## Pb6PAs3 (space group R-3m)
LDA results
theoretical band gap: 0.0 eV

## PbTiO2S (space group P4/mmm), at 2.5 GPa
PBEsol results
theoretical band gap: 0.0 eV

## AgYO2 (space group P6_3/mmc), under biaxial strain of -1.5% in the (11-20) plane, other dimensions fixed
LDA results
theoretical band gap: 2.7 eV

## Mo3VSe4Te4 (space group Cm), under uniaxial strain of -0.5% in the [100] direction
r2SCAN+rVV10 results
theoretical band gap: 0.0 eV